First-principles data

## bare monoclinic HfO2(-111), ligand transfer O* + NbF5 → O-NbF4* + F*, which hands F to a top Hf atom (originally bonded to 6 O), 1.31 nm² cell
r²SCAN+rVV10 results
qTS(Hf) of the reacting atom (Bader): 2.76 e
qTS(O) of the reacting atom (Bader): -1.15 e
qTS(Nb) of the reacting atom (Bader): 3.00 e
qTS(F) of the reacting atom (Bader): -0.74 e